Computed values

Calculations on LuBiF6 (P312) with HSE06 yield a calculated band gap of 6.5 eV.

With r²SCAN+rVV10, we obtain for Hg3OCl2 (Imma) a volume of 24 Å³ per atom.

With r²SCAN+U, we obtain for CuFe2(AsO4)2(OH)2 (No. 2) a density of 4.34 g/cm³ and an energy above competing phases of -27 meV/atom.

Calculations on Eu2GeO4 (No. 139) with r²SCAN+rVV10 yield a density of 8.22 g/cm³, a cohesive energy of 5.61 eV/atom and a states at Fermi level of 0.27 per eV per atom.

With HSEsol, we obtain for Cd4GeS6 (No. 9) a net magnetic moment of 0.0 μB per atom.

With r²SCAN+U, we obtain for BeFeF4 (No. 63) a net magnetic moment of 0.0 μB per atom.

Calculations on MgRuGe (No. 129) with r2SCAN yield a formation energy of -0.4 eV per atom.

With r2SCAN, we obtain for TaW2Mo3P2 (I222) a net magnetic moment of 0.0 μB per atom.

With r2SCAN, we obtain for NbCoSi (No. 62) a density of 7.55 g/cm³, an energy above competing phases of -108 meV/atom, a cohesive energy of 5.97 eV/atom and a states at Fermi level of 0.25 per eV per atom.

With r²SCAN+U, we obtain for Cs2CaCoO4 (No. 31) a calculated band gap of 2.0 eV.

Calculations on Ge3O4F4 (No. 10) with r²SCAN+rVV10 yield a density of 5.25 g/cm³, an energy above competing phases of 34 meV/atom and a cohesive energy of 4.64 eV/atom.

Calculations on V4OF6 (No. 123) with r²SCAN+U yield an energy above competing phases of 345 meV/atom.